Simulation summary

Q: What does r²SCAN give for GaAl3As2P2 (Pm)?
A: The computed band gap is 1.77 eV.

Q: What does HISS give for the (100) surface of FeSO4 (Pmn21) (5.9 Å film) (remark: not the ground state)?
A: The ionization potential is 8.25 eV.

Q: What does HSE give for a (101)-oriented surface of intermetallic Zr5NiZn4 (P4/mmm) (9.6 Å thick layer) (remark: doubtful: it includes the strain energy of another functional's geometry)?
A: The surface energy is 1.80 J/m2.

Task: estimate the HSE result for O-site H (H_O) in cubic scandium(III) oxide (Ia-3) (substitution level 1/24).
Answer: lattice constant a 9.830 Å, mean distance from the doped site to its 4 nearest neighbours 2.178 Å and change in volume per atom 0.177 %

Q: What does MACE-MPA-0 (machine-learned potential) give for neutral Pb on the Ba site (Pb_Ba) in barium lead ruthenium oxide (Ba2PbRuO6) (I4/m) (30-atom supercell, referenced to the pure elements)?
A: The formation energy is 3.70 eV.

Q: What does HSE give for In2W3O12 (Pbcn)?
A: The computed band gap is 6.20 eV.

Task: estimate the HSE result for the (110) surface of Mg2AuSn (P4/mmm) (11.5 Å film) (remark: doubtful: it includes the strain energy of another functional's geometry).
Answer: surface energy 0.68 J/m2

Task: estimate the BLYP result for a neutral Ta vacancy (site 1 of 2) in NaSr2Ta3O9 (P-3m1) (30-atom cell).
Answer: density of states within about 0.4 eV of the Fermi level 0.404 states/eV per atom

Task: estimate the r²SCAN result for Mo-site Nb (Nb_Mo) in β-molybdenum digermanide (substitution level 1/9).
Answer: substitution energy -0.39 eV

Task: estimate the GGA-PBEsol result for intermetallic TiIr2 (Fd-3m).
Answer: formation energy -0.36 eV/atom

Task: estimate the GGA-PBEsol result for a (11-20)-oriented surface of potassium cadmium bismuth chloride (KCdBiCl6) (P312) (13.8 Å thick layer).
Answer: electron affinity 3.62 eV

Task: estimate the HISS result for intermetallic Ti2TaMn (P4/mmm).
Answer: computed band gap 0.00 eV

Task: estimate the HSE result for a (100) thin film of intermetallic TiPd2Sn (~8 Å slab cut parallel to {110} of the tetragonal parent structure, with Rh occupying the outermost Pd sites).
Answer: magnetic moment 0.18 μB/atom

Q: What does GGA-PBEsol give for Li-site Mg (Mg_Li) (site 3 of 3) in trilithium tantalate (Li3TaO4) (P2/c) (substitution level 1/12)?
A: The lattice constant a is 5.124 Å, the lattice constant b is 6.004 Å, the lattice constant c is 5.128 Å, the mean distance from the doped site to its 6 nearest neighbours is 2.081 Å and the change in volume per atom is 0.317 %.

Task: estimate the optB86b-vdW result for neutral Mg on the Zn site (Mg_Zn) (site 2 of 2) in magnesium zinc oxide (MgZn2O3) (Pmn21) (48-atom supercell, referenced to the pure elements) (remark: doubtful: it includes the strain energy of another functional's geometry).
Answer: formation energy -2.51 eV

Task: estimate the PET-OMat-S+D3(BJ) (machine-learned potential) result for a neutral Y vacancy defect (v_Y) in yttrium indium selenide (YInSe3) (R3c) (30-atom supercell, referenced to the pure elements).
Answer: formation energy 6.01 eV